Calculated properties

Crystal, Symmetry, System, Functional, Result
Al2Ni3PdTi2, P-4m2, -, SCAN+rVV10, N(E) within ~0.2 eV of E_F 0.759 states/eV per atom
Ag2ScSb, P4/mmm, -, DFT (PBEsol), cell volume per atom 19 Å^3/atom
Cu4AgLi5, Cmmm, -, r2SCAN meta-GGA, lowest ω_opt(Γ) (< 0 if imaginary) 56.78 cm-1
Zr3HfS3Se5, P3m1, -, MACE-MPA-0+D3(BJ) (machine-learned potential), Voigt–Reuss–Hill shear modulus 23.60 GPa; Hill-averaged Young's modulus 58.59 GPa; elastic constant C11 123.1 GPa; elastic constant C12 20.92 GPa; elastic constant C13 9.39 GPa; elastic constant C33 49.31 GPa
PbSi7C2Ge6, Imm2, -, HSE06 hybrid DFT, N(E) within ~0.4 eV of E_F 0.152 states/eV per atom
Mo2W5Ta, I4/mmm, -, EAM (force field), lowest ω_opt(Γ) (< 0 if imaginary) 118.6 cm-1
Zn2Ni3In, R-3m, -, DFT (PBEsol), computed band-gap energy 0.0 eV
SnNa2MgSSe3, Cm, in the MgAg2SnSSe3 lattice, HSE06 hybrid DFT, computed E_g^dir 2.462 eV
Li2Na2K4TeSe3, Fmm2, -, DFT (PBEsol), cell volume per atom 28 Å^3/atom
Ti2Se, P63/mmc, -, HISS+SOC, N(E) within ~0.2 eV of E_F 0.299 states/eV per atom
Hg5Pb3S6Se2, P3m1, -, PBEsol+D3(BJ), N(E) within ~0.4 eV of E_F 0.154 states/eV per atom
La3Tl2, Immm, -, DFT (PBEsol), computed band-gap energy 0.0 eV
PtRhRuW, Pmmm, -, optB88-vdW, computed band-gap energy 0.0 eV
AgLuSr2F8, I4/mmm, -, WC, computed E_g^dir 3.172 eV
RuB, P63/mmc, -, r2SCAN meta-GGA, cell volume per atom 10 Å^3/atom
Ga2PtNi3Ca4, Cm, -, DFT (PBEsol), N(E) within ~0.4 eV of E_F 0.548 states/eV per atom; Voigt–Reuss–Hill shear modulus 33.52 GPa; Hill-averaged Young's modulus 86.82 GPa; maximum zone-centre vibrational frequency of the computational cell 246.4 cm-1; mixing energy relative to Ca2Ni2Ga and Ca2Pt2Ga in the Immm structure -5.698 meV/atom; ν_H 0.295